Simulation summary

Calculations on the gas-phase reaction WCp(CO)2(NO) → WCp(CO)2 + NO with PBE0-D3(BJ) yield a R(W-N_LG) in the reactant, LG = leaving group of 1.808 angstrom, a total Wiberg-Mayer bond order to the leaving ligand of 1.54, a reciprocal of the compliance constant of the bond that breaks of 588 N/m, a QTAIM charge of the leaving ligand in the reactant of -0.56 e and a D_e to unrelaxed fragments of 450 kJ/mol.